Computed values

Ca2NbIr4Ge3 (space group P-4m2) was studied in DFT-r2SCAN, where its nearest-neighbour bond length d(Ir–Ge) equals 2.47 Å, its nearest-neighbour bond length d(Nb–Ir) equals 2.55 Å and its nearest-neighbour bond length d(Ca–Ge) equals 3.16 Å.
Within DFT-r2SCAN, Ra2YPuO6 (space group Fm-3m) is found to have a nearest-neighbour bond length d(Pu–O) of 2.14 Å, a nearest-neighbour bond length d(Y–O) of 2.25 Å and a nearest-neighbour bond length d(Ra–O) of 3.10 Å.
Within DFT-r2SCAN, La4Mn3RuSi4 (space group P-4m2) is found to have a nearest-neighbour bond length d(Mn–Si) of 2.47 Å, a nearest-neighbour bond length d(Ru–Si) of 2.47 Å and a nearest-neighbour bond length d(La–Si) of 3.12 Å.
CaCoF4 (space group I4/mcm) was studied in r2SCAN+U, where its nearest-neighbour bond length d(Co–F) equals 2.00 Å and its nearest-neighbour bond length d(Ca–F) equals 2.33 Å.
Ag2MoCl6 (space group P-1) was studied in r2SCAN+U+rVV10, where its nearest-neighbour bond length d(Mo–Cl) equals 2.38 Å and its nearest-neighbour bond length d(Ag–Cl) equals 2.54 Å.
Within DFT-r2SCAN, HfPtCuIn (space group F-43m) is found to have a nearest-neighbour bond length d(Cu–In) of 2.80 Å, a nearest-neighbour bond length d(Hf–Pt) of 2.80 Å and a nearest-neighbour bond length d(Pt–In) of 2.80 Å.
Within DFT-r2SCAN, Ca2Zn6Sn3 (space group P-62m) is found to have a nearest-neighbour spacing d(Zn–Zn) of 2.49 Å, a nearest-neighbour bond length d(Zn–Sn) of 2.66 Å and a nearest-neighbour bond length d(Ca–Sn) of 3.32 Å.
Within DFT-r2SCAN, K(F2)2(HF2) (space group C2/m) is found to have a nearest-neighbour bond length d(H–F) of 1.14 Å, a nearest-neighbour spacing d(F–F) of 1.44 Å and a nearest-neighbour bond length d(K–F) of 2.60 Å.
Nb4AuZnC2 (space group P-6m2) was studied in DFT-r2SCAN, where its nearest-neighbour bond length d(Nb–C) equals 2.17 Å, its nearest-neighbour bond length d(Nb–Zn) equals 2.86 Å and its nearest-neighbour bond length d(Nb–Au) equals 2.91 Å.
LaNiPdSbAs (space group P4/nmm) was studied in DFT-r2SCAN, where its nearest-neighbour bond length d(Ni–As) equals 2.33 Å, its nearest-neighbour bond length d(Ni–Sb) equals 2.56 Å, its nearest-neighbour bond length d(Pd–As) equals 2.62 Å and its nearest-neighbour bond length d(La–Pd) equals 3.22 Å.
Within DFT-r2SCAN, Ta4FeGe3 (space group I4/mcm) is found to have a nearest-neighbour spacing d(Fe–Fe) of 2.48 Å, a nearest-neighbour spacing d(Ge–Ge) of 2.48 Å, a nearest-neighbour bond length d(Fe–Ge) of 2.56 Å and a nearest-neighbour bond length d(Ta–Ge) of 2.67 Å.
Within DFT-r2SCAN, YZn3 (space group Pmmn) is found to have a nearest-neighbour spacing d(Zn–Zn) of 2.60 Å and a nearest-neighbour bond length d(Y–Zn) of 3.06 Å.